Ca₂Rh₄GaSn₃ in P4̄m2 was studied in r2SCAN, where its interband ε2 (3 eV) equals 7.6 and its interband ε2 (5 eV) equals 5.1.